DFT results

Compound, Space group, System, Functional, Remark, Result
HfO2, Pca21, "Ti on Hf's site next to interstitial H, charge +2, spin 1/2, about C1 symmetry, nucleus: Ti with 7 O at 1.89 to 2.43 Å and 1 H at 2.33 Å, part of the defect, 2.07 Å from the atom with the most spin", HSE06, the electron may be partly the host's own, net spin on the atom (in its Voronoi cell) -0.045 electrons; net s spin on the atom (in its PAW sphere) -0.002 electrons; net p spin on the atom (in its PAW sphere) -0.003 electrons; net d spin on the atom (in its PAW sphere) -0.044 electrons
4H-SiC, P63mc, "Al on Si's site next to B on C's site, 4H polytype, charge -1, spin 1/2, on the hexagonal site of Si and the quasi-cubic site of C, about Cs symmetry, nucleus: Si with 3 C at 1.89 to 1.90 Å and 1 B at 1.91 Å, 1.91 Å from the atom with the most spin", HSE06, -, net spin on the atom (in its Voronoi cell) 0.013 electrons; net s spin on the atom (in its PAW sphere) -0.002 electrons; net p spin on the atom (in its PAW sphere) -0.004 electrons; net d spin on the atom (in its PAW sphere) 0.009 electrons
Ge, -, "Si on a lattice site paired with interstitial H, at the measured lattice, charge 0, spin 1/2, about C3v symmetry, nucleus: Ge with 4 Ge at 2.44 to 2.45 Å, 5.91 Å from the atom with the most spin, mean of 3 alike", HSE06, this charge is never the stable one; probably depends on the cell's size, net spin on the atom (in its Voronoi cell) 0.017 electrons; net s spin on the atom (in its PAW sphere) 0.005 electrons; net p spin on the atom (in its PAW sphere) 0.006 electrons
Si, -, "Au on a lattice site paired with interstitial Li, charge -1, spin 1/2, about C1 symmetry, nucleus: Si with 3 Si at 2.32 to 2.36 Å, 1 Au at 2.41 Å and 1 Li at 2.69 Å, 3.81 Å from the atom with the most spin", PBEsol on HSE06 geometries, -, net spin on the atom (in its Voronoi cell) 0.062 electrons
GaAs, -, "Ta incorporated on the Ga sublattice, charge 0, spin 1, about Td symmetry, nucleus: Ta with 4 As at 2.52 Å, part of the defect and with the most spin", HSE06, -, net spin on the atom (in its Voronoi cell) 1.515 electrons; net s spin on the atom (in its PAW sphere) 0.252 electrons; net p spin on the atom (in its PAW sphere) -0.001 electrons; net d spin on the atom (in its PAW sphere) 1.183 electrons; net f spin on the atom (in its PAW sphere) -0.001 electrons
HfSiO4, I41/amd, "F on O's site next to N on O's site, charge +1, spin 1/2, about Cs symmetry, nucleus: Hf with 6 O at 2.03 to 2.23 Å, 1 N at 2.28 Å and 1 F at 2.31 Å, 2.28 Å from the atom with the most spin", PBEsol on HSE06 geometries, -, net spin on the atom (in its Voronoi cell) -0.011 electrons
HfZrO4, Pc, "N on O's site next to W on Hf's site, polar orthorhombic phase, Hf and Zr in alternate (001) planes, charge -1, spin 1, on the O site with 2 Hf and 2 Zr at a mean 2.19 Å, about C1 symmetry, nucleus: Hf with 6 O at 2.06 to 2.24 Å and 1 N at 2.19 Å, 3.42 Å from the atom with the most spin", r2SCAN on HSE06 geometries, -, net spin on the atom (in its Voronoi cell) 0.012 electrons
monoclinic ZrO₂, -, "N incorporated on the O sublattice paired with interstitial F, charge -1, spin 1/2, on the O site with 3 Zr at a mean 2.09 Å, about C1 symmetry, nucleus: F with 1 N at 2.16 Å, 3 Zr at 2.23 to 2.54 Å and 3 O at 2.36 to 2.47 Å, part of the defect, 2.16 Å from the atom with the most spin", PBEsol on HSE06 geometries, this charge is never the stable one, net spin on the atom (in its Voronoi cell) 0.095 electrons
AlN, -, "Mo incorporated on the Al sublattice, charge 0, spin 1/2, about Cs symmetry, nucleus: Al with 4 N at 1.87 to 1.91 Å, 3.3 Å from the atom with the most spin, mean of 2 alike", HSE06, the ground state is unsure, net spin on the atom (in its Voronoi cell) 0.003 electrons; net s spin on the atom (in its PAW sphere) 0.001 electrons; net p spin on the atom (in its PAW sphere) 0.002 electrons
rutile SnO₂, P4₂/mnm, "Ag incorporated on the Sn sublattice, charge -1, spin 1, about D2h symmetry, nucleus: Sn with 6 O at 2.02 to 2.08 Å, 3.72 Å from the atom with the most spin, mean of 4 alike", PBEsol on HSE06 geometries, -, net spin on the atom (in its Voronoi cell) 0.005 electrons
quartz (SiO₂), P3₂21, "C incorporated on the O sublattice paired with interstitial K, charge +1, spin 1, about C1 symmetry, nucleus: Si with 3 O at 1.61 to 1.63 Å and 1 C at 1.82 Å, 1.82 Å from the atom with the most spin", r2SCAN on HSE06 geometries, -, net spin on the atom (in its Voronoi cell) 0.028 electrons